Computed values

reaction Sc(CH3NCH2)(N(CH3)2)2* → Sc(N(CH3)2)2* + CH3NCH2* on Al/Sc-terminated Al3Sc(111) by r2SCAN+rVV10//rev-vdW-DF2 (remark: this method puts whole depositions too far uphill) => reaction energy with each species adsorbed separately -0.31 eV
NH2/NH3-terminated AlN(0001) (3:1, one ligand on every top Al) after NH2-to-Br exchange at 6.0 sites/nm², reaction NH2(surface) + HBr(g) → Br(surface) + NH3(g), cell area 1.00 nm² by (RPA+rSE)@PBEsol//r2SCAN+rVV10 (remark: not checked against measurements; a rebuilt layer, which a real surface needn't reach; the polar slab has an unscreened field) => cumulative average reaction energy up to this coverage, starting from zero -0.66 eV
V_O with SH added, near the amorphous Al2O3/amorphous InGaZnO4 interface, depth in a-InGaZnO4 = 0.2 Å, relative to interface 1 by DFT (r2SCAN) (remark: one site in one model; the passivant doesn't stay bonded at the defect; not checked against measurements) => binding energy with respect to a gas-phase SH radical, positive when bound, with charge q = +1 before and after 3.15 eV
molybdenum disilicide (I4/mmm, #139), self-supporting film (orientation (001), thickness 1.17 nm), 9 atomic planes, both sides ending in Si 1.29 Å above the adjacent Mo plane as cut, ordered Cl overlayer adsorbed on the upper side at 9.7 atoms nm⁻², current in the [110] direction at 300 K by DFT (r2SCAN) (remark: not checked against measurements; the adsorbed atoms are so close that they probably repel and overlap) => Sharvin conductance per unit width 5.33 G₀/nm, specific ballistic conductance Gb/A 0.352 ×10¹⁵ S/m², area-normalized ballistic conductance relative to bulk 3.13, conductivity relative to bulk at the same constant relaxation time 2.37, ballistic conductance ratio G/G_clean (same crystallographic direction) 1.54